Calculated properties

At the HSE06-D3//r²SCAN+rVV10 level, SiMe3(NMe2) adsorbed on aminated monoclinic HfO2(001), with 3.8 bridging NH2 and 3.8 bridging OH per nm² (undissociated, 0.95 molecules/nm²) (remark: not checked against measurements; the surface is metastable, as it has a lower form) shows an E$_{ads}$ (negative for stable adsorption) of -0.86 eV.

At the ωB97M-V//r²SCAN+rVV10 level, a substrate-free MoS$_2$ monolayer with sulfur vacancies on 1/16 of its top-face S sites and adsorbed BCl$_3$ (undissociated, 0.72 molecules/nm²) (remark: not checked against measurements) shows an E$_{ads}$ (negative for stable adsorption) of -0.49 eV.

According to r²SCAN+rVV10, benzaldehyde adsorbed on Mo(110), with half a layer of O in threefold hollows (2×1) (undissociated, 0.89 molecules/nm²) (remark: not checked against measurements) has an E$_{ads}$ (negative for stable adsorption) of -1.75 eV.

According to rev-vdW-DF2, AlCl adsorbed on the Al/Sc-terminated Al$_3$Sc(111) surface (remark: this method missed its lab check) has an adsorption energy (negative values indicate binding) of -2.00 eV and an energy of formation from Al(s), HCl(g) and H$_2$(g) of -1.61 eV.

At the rev-vdW-DF2 level, MoF$_6$ adsorbed on a bare NiAl(110) slab (undissociated, 1.08 molecules/nm²) (remark: the same calculation in r2SCAN+rVV10 missed its lab check; partly dissociated, with a bond stretched by over 18%) shows an E$_{ads}$ (negative for stable adsorption) of -2.63 eV.

According to HSE06-D3//r²SCAN+rVV10, iPrOH adsorbed on α-cristobalite SiO2(101) with 4.9 Si-CH3 per nm² (undissociated, 0.61 molecules/nm²) (remark: not checked against measurements) has an E$_{ads}$ (negative for stable adsorption) of -0.44 eV.

At the rev-vdW-DF2 level, NH$_3$ precursor or reactant on an unpassivated β-Mo$_2$N(001) surface (undissociated, 0.69 molecules/nm²) (remark: the same calculation in r2SCAN+rVV10 missed its lab check; the surface is metastable, as it has a lower form) shows an E$_{ads}$ (negative for stable adsorption) of -1.24 eV.

According to RPBE//rev-vdW-DF2, CO$_2$ adsorbed on O-precovered Ru(0001) with 9.8 O atoms per nm² (cell cross-section 1.02 nm^2) (remark: the same calculation in rev-vdW-DF2 missed its lab check on clean surfaces) has an adsorption energy (negative values indicate binding) of 0.07 eV.

At the RPBE//rev-vdW-DF2 level, SiH$_3$N(CH$_3$)$_2$ on the Mo/Si-terminated (110) surface of tetragonal MoSi$_2$ (remark: the same calculation in rev-vdW-DF2 missed its lab check; some starts fell apart, so it may be short-lived) shows an adsorption energy (negative values indicate binding) of -0.54 eV and an E$_f$ (vs. CH$_4$(g), NH$_3$(g), SiH$_4$(g), H$_2$(g)) of 1.59 eV.

According to rev-vdW-DF2, ZrCp(NMe2)3 adsorbed on bare Ni(111) (undissociated, 1.20 molecules/nm²) (remark: the same calculation in r2SCAN+rVV10 missed its lab check) has an E$_{ads}$ (negative for stable adsorption) of -2.06 eV.

According to rev-vdW-DF2, SiCl$_2$_ad on the mixed Ni–Si termination of NiSi(111) already covered by Si adatoms at an areal density of 13.0 nm⁻² (cell cross-section 1.16 nm^2) (remark: this method missed its lab check on clean surfaces) has an adsorption energy (negative values indicate binding) of -2.10 eV and a change in adsorbate binding energy from the clean surface (positive = weakened, negative = strengthened) of 0.30 eV.

According to HSE06-D3//r²SCAN+rVV10, Si$_{0.5}$Ge$_{0.5}$(100)-(2×1) with Cl-capped dimers (one Cl per dimer atom) and adsorbed CH$_4$ (undissociated, 0.82 molecules/nm²) (remark: not checked against measurements; one random arrangement of the alloy) has an E$_{ads}$ (negative for stable adsorption) of -0.12 eV.